Crystal & Case & Functional & Remark & Change in ionization potential relative to the bare film (from the bulk VBM, averaged over both surfaces) [eV] \\
\hline
free-standing (110) slab of monoclinic (P21/c) HfO2 with 8 cation layers & adsorbate density 1 HCl/38 Å² on each face & one-shot HSE06 on r²SCAN+rVV10 orbitals and geometries & not checked against measurements; sensitive to the arrangement of H & 1.99 \\
free-standing (111) slab of monoclinic (P21/c) ZrO2 with 5 cation layers & adsorbate density 4 H2O/49 Å² on each face & one-shot HSE06 on r²SCAN+rVV10 orbitals and geometries & not checked against measurements; sensitive to the arrangement of H & -0.80 \\
freestanding (010)-oriented antipolar Pbca Hf0.5Zr0.5O2 thin film with a thickness of 6 cation layers & 10.0 x 5.2 x 5.1 Å reference cell for hkl, interleaved Hf and Zr planes, top and bottom surfaces each with 2 H2O adsorbed per 51 Å² cell & one-shot HSE06 on r²SCAN+rVV10 orbitals and geometries & not checked against measurements; sensitive to the arrangement of H & -1.43 \\
a free-standing (100) film of 6 cation layers cut from β (C2/m) Ga2O3 & indexed on a 12.2 × 3.0 × 5.8 Å cell, 2×1 cell, with 2 HF taken up on each face per 35 Å² cell & one-shot HSE06 on r²SCAN+rVV10 orbitals and geometries & not checked against measurements; sensitive to the arrangement of H & 0.30 \\
unsupported 8-cation-layer slab model of the (01-12) surface of α-Al2O3 (corundum, R-3c) & indexed in a 4.8 × 4.8 × 13.0 Å basis, double-sided NH3 adsorption, 1 per side per 24 Å² cell & one-shot HSE06 on r²SCAN+rVV10 orbitals and geometries & not checked against measurements; sensitive to the arrangement of H & -2.55 \\
4-cation-layer unsupported (101) slab of anatase TiO2 (space group I41/amd) & 2×1 surface unit cell, area 39 Å², HF adsorbed on both sides, 2 on each & one-shot HSE06 on r²SCAN+rVV10 orbitals and geometries & not checked against measurements; sensitive to the arrangement of H & 0.11 \\
a free-standing (100) film of 8 cation layers cut from rock salt (Fm-3m) MgO & 2×2 cell, with 2 × (O replaced by NH) on each face per 35 Å² cell & one-shot HSE06 on r²SCAN+rVV10 orbitals and geometries & not checked against measurements; sensitive to the arrangement of H & -0.26 \\